DFT results

- 4-layer stack of InSe in AbbA BccB AbbA BccB stacking, site letters run upward, anions uppercase, doped between two symmetric gate electrodes, Fermi statistics at 300 K, nuclei fixed, step = V_above − V_below with each vacuum potential extrapolated to mid-height between the outermost atoms: LDA (remark: the same calculation in r2SCAN+rVV10 missed its lab check) electrostatic potential difference across the stack at a hole concentration of 3×10¹³ cm⁻² -11.5 mV, electrostatic potential difference across the stack at a hole concentration of 1×10¹³ cm⁻² -12.5 mV, electrostatic potential difference across the stack at a hole concentration of 0.3×10¹³ cm⁻² -13.1 mV, electrostatic potential jump in the absence of free carriers -13.4 mV, electrostatic potential jump at a sheet electron density of 0.3×10¹³ cm⁻² -13.1 mV, electrostatic potential jump at a sheet electron density of 1×10¹³ cm⁻² -12.5 mV
- 3-layer stack of BN in Ab Bc Ab stacking, site letters run upward, anions uppercase, doped between two symmetric gate electrodes, Fermi statistics at 300 K, nuclei fixed, step = V_above − V_below with each vacuum potential extrapolated to mid-height between the outermost atoms: rev-vdW-DF2 with spin-orbit coupling (remark: the same calculation in r2SCAN+rVV10 missed its lab check) electrostatic potential difference across the stack at a hole concentration of 3×10¹³ cm⁻² 0.0 mV, electrostatic potential difference across the stack at a hole concentration of 1×10¹³ cm⁻² 0.0 mV, electrostatic potential difference across the stack at a hole concentration of 0.3×10¹³ cm⁻² 0.0 mV, electrostatic potential jump in the absence of free carriers 0.0 mV
- 4L WSe₂ (AbA/BcB/CaC/AbA), site letters run upward, anions uppercase, doped between two symmetric gate electrodes, Fermi statistics at 300 K, nuclei fixed, step = V_above − V_below with each vacuum potential extrapolated to mid-height between the outermost atoms: rev-vdW-DF2 with spin-orbit coupling (remark: the same calculation in r2SCAN+rVV10 missed its lab check) electrostatic potential difference across the stack at a hole concentration of 3×10¹³ cm⁻² -22.1 mV, electrostatic potential difference across the stack at a hole concentration of 1×10¹³ cm⁻² -62.3 mV, electrostatic potential difference across the stack at a hole concentration of 0.3×10¹³ cm⁻² -119.0 mV, electrostatic potential jump in the absence of free carriers -159.3 mV, electrostatic potential jump at a sheet electron density of 0.3×10¹³ cm⁻² -137.6 mV, electrostatic potential jump at a sheet electron density of 1×10¹³ cm⁻² -95.8 mV
- 4L MoSe₂ (AbA/BcB/CaC/AbA), site letters run upward, anions uppercase, doped between two symmetric gate electrodes, Fermi statistics at 300 K, nuclei fixed, step = V_above − V_below with each vacuum potential extrapolated to mid-height between the outermost atoms: LDA (remark: the same calculation in r2SCAN+rVV10 missed its lab check) electrostatic potential difference across the stack at a hole concentration of 3×10¹³ cm⁻² -88.1 mV, electrostatic potential difference across the stack at a hole concentration of 1×10¹³ cm⁻² -150.7 mV, electrostatic potential difference across the stack at a hole concentration of 0.3×10¹³ cm⁻² -188.9 mV, electrostatic potential jump in the absence of free carriers -208.0 mV, electrostatic potential jump at a sheet electron density of 0.3×10¹³ cm⁻² -189.4 mV, electrostatic potential jump at a sheet electron density of 1×10¹³ cm⁻² -151.2 mV
- 3-layer-thick MoS₂ nanosheet in AbA/BcB/CaC registry, site letters run upward, anions uppercase, doped between two symmetric gate electrodes, Fermi statistics at 300 K, nuclei fixed, step = V_above − V_below with each vacuum potential extrapolated to mid-height between the outermost atoms: r²SCAN+rVV10 (remark: this method missed its lab check) electrostatic potential difference across the stack at a hole concentration of 3×10¹³ cm⁻² -54.2 mV, electrostatic potential difference across the stack at a hole concentration of 1×10¹³ cm⁻² -88.3 mV, electrostatic potential difference across the stack at a hole concentration of 0.3×10¹³ cm⁻² -103.4 mV, electrostatic potential jump in the absence of free carriers -110.3 mV, electrostatic potential jump at a sheet electron density of 0.3×10¹³ cm⁻² -74.4 mV, electrostatic potential jump at a sheet electron density of 1×10¹³ cm⁻² -39.9 mV